Calculated properties

1. B2AsP (space group R3m): hybrid DFT (HSE06) calculated least direct gap 3.40 eV, calculated band gap with spin-orbit coupling 1.46 eV
2. MnRu3 (10-10) surface (space group P6_3/mmc): DFT (r2SCAN) work function 4.61 eV